First-principles data

rev-vdW-DF2 gives CN* on Ru(10-15) (periodic surface cell of 1.35 square nanometres) (remark: the surface itself rearranges) a mean formation energy per adsorbate (11.8 per nm², against CH4(g), NH3(g) and H2(g)) of 2.19 eV, a mean formation energy per adsorbate (14.8 per nm², against CH4(g), NH3(g) and H2(g)) of 2.55 eV and a mean formation energy per adsorbate (15.5 per nm², against CH4(g), NH3(g) and H2(g)) of 2.62 eV.
r²SCAN with HSE06 band edges predicts that an Ir_{Hf} center in HfO2 (Pca21) (remark: spin-orbit coupling matters here, and is left out; less sure for a partly filled d or f shell; the carriers may be the host's own; a charge may not be stable; the host's gap may be too narrow) has a transition level above valence band (+3/+2) of 0.39 eV and a transition level below conduction band (+3/+2) of 5.69 eV.
PBE0-D3(BJ) on r²SCAN+rVV10 geometries gives the reaction Si-Si + H2 → Si-H + H-Si of one molecule with one Si-Si bond in hydrogenated amorphous silicon carbide (SiC:H) with 42% H (modelled as Si40C44H60) (at one 2.49 Å bond picked for a low product, with the attacked Si bonded to 3 C and 1 Si, and the leaving Si to 1 H, 2 C and 1 Si at angles of 96°, 107° and 119° to the bond) (remark: the glass is a bond-switching model) a calculated gap of the cell at Γ (before the molecule comes) of 4.47 eV, a calculated gap of the cell at Γ (with the molecule beside it, before it reacts) of 4.44 eV, a calculated gap of the cell at Γ (at the transition state) of 4.18 eV and a calculated gap of the cell at Γ (in the product) of 4.58 eV.
r²SCAN+rVV10//rev-vdW-DF2 gives the reaction CH3C(CH2)CH3* → CH3C(CH2)CH2* + H* on Cu(111) (remark: not checked against measurements) a reaction energy (each species adsorbed separately) of 0.24 eV.
PBE0-D3(BJ)//ωB97X-D3(BJ) predicts that the gas-phase dissociative electron attachment e⁻ + Si(vinyl) → Si⁻ + C2H3 (remark: not checked against measurements) has a thermochemical threshold energy at 0 K of 2.02 eV.
transition-state theory on HSE06-D3(BJ)//r²SCAN+rVV10 gives the reaction O-H* + HfCp2Cl2 → O-Hf(C5H5)Cl2* + CpH (HfCp2Cl2 = dichlorobis(cyclopentadienyl)hafnium) on amorphous SiO2 surface with an OH density of 4.1 nm⁻² (at a gas pressure of 10 Pa, in a 1.45 nm² simulation cell) (remark: r2SCAN+rVV10 missed its lab check on sticking probabilities; a higher saddle may lie on the way; includes a surface proton's move; one patch of a glass that a learned potential made; the adsorbed and transition states count from slightly different forms of the surface; the slab has a lower form; with estimated vibrations) a log10 of the net rate per site in s⁻¹, ignoring competing reactions (150 °C) of -6.5, a log10 of the net rate per site in s⁻¹, ignoring competing reactions (250 °C) of -3.9, a log10 of the net rate per site in s⁻¹, ignoring competing reactions (350 °C) of -3.8 and a log10 of the net rate per site in s⁻¹, ignoring competing reactions (450 °C) of -3.7.
r²SCAN predicts that a N2 molecule at an interstitial site in amorphous InGaZnO with an In:Ga:Zn ratio of 1:1:4 (charge 0, as an N2 molecule, with N bonded to no metal, and N bonded to Zn at 2.30 Å) (remark: a learned potential made the glass) has a N-N bond length of 1.099 Å, a highest harmonic wavenumber of the defect's atoms, with the host held of 2328 cm-1 and a mean Bader charge of that N of -0.06 e.
HSE06-D3(BJ)//r²SCAN+rVV10 gives the ligand transfer F* + AlH(CH3)2 → H* + AlF(CH3)2, which hands H to a top Zr atom (originally bonded to 6 F) on β-phase ZrF4(100) (in-plane supercell area: 1.54 nm2) (remark: not checked against measurements) an adsorption energy before reaction (negative if bound) of -1.79 eV, a reaction energy (from the separated reactants to the separated products) of 0.47 eV, a reaction energy (from the separated reactants to the adsorbed products, before desorption) of -1.49 eV and a desorption energy of the gaseous product of 1.96 eV.
ωB97M-V//ωB97X-D3(BJ) predicts that gaseous TiBr3 (name: titanium tribromide) has a Ti 3d share of the extra electron's orbital in the relaxed anion of 84 %, a Br 4p share of the extra electron's orbital in the relaxed anion of 10 %, a share of the extra electron's orbital in the relaxed anion that lies outside the free atoms' occupied shells of 6 % and a root-mean-square radius of the extra electron's orbital in the relaxed anion of 1.2 Å.
B2GP-PLYP-D3(BJ)//ωB97X-D3(BJ) predicts that the gas-phase dissociative ionization e⁻ + SiEt3 → SiEt2 + C2H5⁺ + 2 e⁻ (remark: not checked against measurements) has a thermochemical threshold energy at 0 K of 10.61 eV.
r²SCAN ΔSCF on r²SCAN+rVV10 geometries gives a surface Ir atom (bonded to 9 Ir, and to C of the adsorbate; 1.2 Å below the adsorbate-free surface's top heavy atom) beside the adsorbed product of the step Pt(MeCp)Me3 → C9H15Pt* + H* (Pt(MeCp)Me3 dissociates at a C-H bond of the ring's methyl) on Ir(111) surface with a 1/4 ML (2×2) oxygen overlayer in fcc hollow sites (surface concentration Γ = 0.98 nm⁻²) (remark: its lab check passed, but had no case like this; the product may have lower forms) a core-level Ir 4f7/2 binding energy (from the Fermi level, calibrated to one measured line) of 60.35 eV, a core-level Ir 4f7/2 binding-energy shift (relative to the substrate's own line) of -0.46 eV, an initial-state part of the Ir 4f7/2 shift (relative to the substrate's own line) of -0.55 eV and a final-state (screening) part of the Ir 4f7/2 shift (relative to the substrate's own line) of 0.09 eV.
PBE0-D3(BJ)/SMD//B3LYP-D4 gives scission of the Si–N bond in a corner Si(OH)-NH moiety of the Si4(NH)6 cage, a molecular model of silicon nitride with H substituents at the remaining corners, by H3PO4 in an aqueous medium (3 added explicit waters, c(etchant) = 1 mol/L, direct no-adduct path instead of the lowest path located) (remark: this method missed its lab check; ωB97M-V's Si-N barriers are far below those from measured etch rates) a Gibbs energy barrier at 25 °C (largest rise from the reactants or any minimum reached first) of 30.5 kJ/mol.
scalar-relativistic LDA gives an isolated neutral H–Cr atom pair (lowest-energy state found, with respect to the isolated atoms) (remark: not checked against measurements) an interaction energy (0.6 Å apart) of 36.43 eV, an interaction energy (0.7 Å apart) of 21.03 eV, an interaction energy (0.8 Å apart) of 12.11 eV, an interaction energy (0.9 Å apart) of 6.576 eV, an interaction energy (1 Å apart) of 3.013 eV and an interaction energy (1.1 Å apart) of 0.693 eV.
PBEsol + SOC + Landauer transport predicts that C in bcc W (at the Σ7 (321)[-111] STGB) (interstitial, 5.32 solute atoms/nm²) (remark: the same calculation in r2SCAN missed its lab check on pure metals' clean boundaries; the solute changed the boundary's structure; may not be converged) has a specific resistance added to the clean boundary's of 0.57 fΩ m², a specific resistance of 1.85 fΩ m², a mean electron reflection probability of 58.9 % and a Landauer conductance per area of 0.3188 ×10¹⁵ S/m².
r²SCAN+rVV10//rev-vdW-DF2 predicts that the surface reaction N2H4* + Cl* ⟶ NH2NH* + HCl* on the Mo(321) slab (remark: the same calculation in rev-vdW-DF2 missed its lab check; only an estimate, as no saddle converged) has an activation barrier from the separately adsorbed reactants of 2.21 eV.
binary-encounter-Bethe (BEB) theory on Hartree-Fock orbitals with an ωB97M-V threshold gives gaseous BBr3(py) (name: tribromo(pyridine)boron) (remark: not checked against measurements) a total electron-impact ionization cross section at 70 eV of 25.1 Å², a total electron-impact ionization cross section at 100 eV of 24.0 Å², a total electron-impact ionization cross section at 200 eV of 18.5 Å², a total electron-impact ionization cross section at 500 eV of 10.6 Å² and a total electron-impact ionization cross section at 1000 eV of 6.39 Å².